Calculated properties

Compound & Space group & Case & Functional & Remark & Result \\
\hline
stannite copper cadmium tin selenide & - & - & HISS & - & calculated E$_{LUMO}$ − E$_{HOMO}$ 1.001 eV \\
Cd2Hg2SeTe3 & Pm & Ag substituting for Cd (next to 1 Se and 3 Te), 1 in 8 & DFT-HSE06 & doubtful & calculated E$_{LUMO}$ − E$_{HOMO}$ 0.000 eV \\
Nb$_{6}$CS$_{7}$ & P1, no. 1 & close dopant pair & DFT-r2SCAN & - & calculated E$_{LUMO}$ − E$_{HOMO}$ 0.000 eV \\
rock-salt CaO & Fm-3m & Si substituting for O, 1 in 16 & DFT (LDA) & - & calculated E$_{LUMO}$ − E$_{HOMO}$ 0.000 eV \\
monoclinic barium bismuthate & C2/m, no. 12 & - & MS-PBEl & - & calculated E$_{LUMO}$ − E$_{HOMO}$ 0.075 eV \\
BaSc$_{2}$Se$_{4}$O$_{12}$ & P-1, no. 2 & $\mathrm{Sc_{i}}^{×}$, 38-atom host supercell & DFT-HSE06 & - & calculated E$_{LUMO}$ − E$_{HOMO}$ 1.331 eV; net spin magnetic moment per cell 1 Bohr magnetons; maximum spin magnetic moment on a single atom 0.180 Bohr magnetons \\
Bi$_{2}$Sb$_{2}$Te$_{3}$ & R-3m, no. 166 & - & HISS & - & calculated E$_{LUMO}$ − E$_{HOMO}$ 0.106 eV \\
Ti$_{4}$SnTe$_{8}$ & R-3m, no. 166 & $\mathrm{N_{i}}^{×}$, 26-atom host supercell & DFT-HSE06 & - & calculated E$_{LUMO}$ − E$_{HOMO}$ 0.055 eV; maximum spin magnetic moment on a single atom 0.946 Bohr magnetons \\
PtSSe & C2/m, no. 12 & $\mathrm{Bi_{Se}}$ (site 1 of 2), sublattice concentration 1/8 & rev-vdW-DF2 & - & calculated E$_{LUMO}$ − E$_{HOMO}$ 0.000 eV \\
Mg$_{6}$CdZnS$_{8}$ & P4/mmm, no. 123 & $\mathrm{Bi_{S}}$ (next to 6 Mg), sublattice concentration 1/16 & DD-PBE0 & - & calculated E$_{LUMO}$ − E$_{HOMO}$ 0.000 eV \\
Si5Ge3Sn2 & Imm2 & neutral Si vacancy (site 1 of 5), 30-atom cell & DFT (LDA) & - & calculated E$_{LUMO}$ − E$_{HOMO}$ 0.000 eV \\
nevskite (BiSe) & P-3m1 & Cd substituting for Bi (site 2 of 3), 1 in 18 & r²SCANh & doubtful: the step to a band edge, which was taken from another method's bands, may not hold here & calculated E$_{LUMO}$ − E$_{HOMO}$ 0.000 eV \\